r2SCAN gives Hf3Nb2AlSn3 (P63/mcm) a rigidity modulus of 86 GPa and an elastic modulus of 212 GPa. r2SCAN+rVV10 gives KInO₂ (R-3m) a rigidity modulus of 57 GPa and an elastic modulus of 144 GPa. r2SCAN predicts that monoclinic InVO4 (C2/m) has a rigidity modulus of 41 GPa and an elastic modulus of 113 GPa. r2SCAN predicts that Hf6NiAlSb (P-6) has a rigidity modulus of 80 GPa and an elastic modulus of 200 GPa. r2SCAN gives Er2Ta3Ir15 (P4/mmm) a rigidity modulus of 174 GPa and an elastic modulus of 435 GPa. r2SCAN gives YHf8Al3 (P4/mmm) a rigidity modulus of 59 GPa and an elastic modulus of 148 GPa. r2SCAN gives ZnGa₂GeP₄ (I-42m) a rigidity modulus of 57 GPa and an elastic modulus of 140 GPa. r2SCAN gives Zr₃P (P4₂/n) a rigidity modulus of 69 GPa and an elastic modulus of 176 GPa.